CsNaCaI3Br (space group #62) / r²SCAN / ε_elec from r2SCAN 3.10
Ca2N (space group #60) / r²SCAN / elastic shear modulus 34 GPa / Young's modulus 84 GPa
ordered Mg0.5Zn0.5Cu (space group #225) / r²SCAN, Reuss's bound at 300 K / BR (300 K, r2SCAN) 93.4 GPa
HgIn2Te3Se (space group #19) / r²SCAN+rVV10 / density 6.29 g/cm3 / energy above the lowest-energy combination of other phases 10 meV atom⁻¹ / cohesive energy 2.74 eV/atom